* cubic perovskite CrSrO3: r²SCAN net spin moment 0.0 μ_B/atom
* Cr3CaO4 (#223): r2SCAN+U theoretical density 4.73 g/cm³
* Na2TiTeO6 (R3): the RPA on the volume (on PBEsol's orbitals) equilibrium volume V0 within the random phase approximation (RPA) 12.43 A^3/atom
* WVCl5 (#8): r2SCAN+U V/N 24 A^3/atom
* Hg3Tl2Se4 (#60): r2SCAN+rVV10 enthalpy of formation -0.3 eV per atom
* Y2RbF7 (#65): r²SCAN B0 61 GPa
* MoGeSi (#107): r²SCAN net spin moment 0.0 μ_B/atom
* AlMgLiH6 (#3): r²SCAN net spin moment 0.0 μ_B/atom
* CuH2F4 (#14): r²SCAN V/N 10 A^3/atom
* BiMgK (#129): r2SCAN+rVV10 V/N 33 A^3/atom
* MnLi5N4 (#111): r²SCAN theoretical density 2.30 g/cm³, cohesive energy Ec 3.52 eV per atom
* Rh8Ni12Nb3B6 (#225): r²SCAN V/N 11 A^3/atom
* Ti2FeMnO6 (#1): r2SCAN+U theoretical density 4.66 g/cm³, energy relative to competing phases 0 meV/atom
* KV2Br6 (R3): r2SCAN+U theoretical density 3.91 g/cm³
* Au2Ti4N3 (P-3m1): a learned potential, on a structure that the potential relaxed and DFT didn't volume after relaxation with a machine-learning interatomic potential instead of DFT 11.89 A^3/atom, energy of formation ΔEf from a machine-learned interatomic potential at the geometry optimized with that potential rather than DFT -1.305 eV per atom, energy relative to competing phases from a machine-learning potential, on a geometry optimized with the potential but not with DFT 44 meV/atom
* Au2BaO2 (#141): r²SCAN net spin moment 0.0 μ_B/atom